With ωB97M-V/SMD//B3LYP-D4, we obtain for the second intermediate in the aqueous cleavage of the Al-O bond of AlCl2(H2O)-OAl(OH)2(H2O) (a cluster model of Al2O3) by HF2⁻ (3 further explicit waters, etchant at 1 mol/L, a path on which the metal first binds the new group; at this point: with the bond whole and a new group other than water on the metal) an Al–O(leaving group) Wiberg bond index of 0.35, an IAO charge on the central Al atom of 1.24 e and a leaving O atom charge (IAO) of -0.89 e.